* CrCoPt₂ in No. 123, +4.5% (001) biaxial strain: PBEsol (remark: doubtful) strain component in the direction normal to (001) -4.240 %
* Hf₇AlC₂N₂ in No. 25, at a pressure of 12 GPa: r2SCAN distance from hafnium to the furthest atom in its first coordination sphere 2.328 Å, volumetric change -5.434 %
* Pb₄Mg₂Se₅Te in No. 164: AK13 computed Eg (direct) 1.647 eV
* arsenic triselenide (As₂Se₃), two-dimensional structure, ε_biax = +2.4% in plane: LDA conduction band minimum below the vacuum level 4.9 eV
* Hf₃Co₄Al in No. 166, in the unit cell of Hf₃Ru₄Al: r2SCAN θD^el 360.9 K
* TmNiGe in No. 194: SevenNet-l3i5 (machine-learned potential) (remark: without LO-TO splitting) highest optical phonon frequency at Γ 227 cm^-1
* InAl₄BAs₆ in No. 156: PBEsol K0 73 GPa
* Pb3SeTe2 in I4/mmm: HSEsol computed Eg (direct) 0.789 eV, optical transition energy (median) 2.485 eV